Computed values

## trigonal PbHgS$_{2}$ [P3m1, trigonal]
r²SCAN results
remark: doubtful
V/N: 30.5 Å³/atom

## monoclinic ZrTi$_{2}$NiSi$_{4}$ [Pm, monoclinic]
PET-OMat-S (machine-learned potential) results
polycrystalline shear modulus in the Voigt-Reuss-Hill approximation: 48.51 GPa
Young's modulus (Voigt–Reuss–Hill average): 127.8 GPa